Computed values

SrMgNiH4 (space group P213) / DD-r²SCANH with spin-orbit coupling / Eg^dir − Eg (DD-r2SCANH): 0.09 eV